Calculated properties

We ran DD-RSH-CAM on the Mo<sub>i</sub> defect in Al<sub>7</sub>BN<sub>8</sub> (#8) (an ordered alloy) and found that its closest molybdenum–boron distance, charge state -2 is 1.86 Å and its closest molybdenum–boron distance, charge state -3 is 1.89 Å.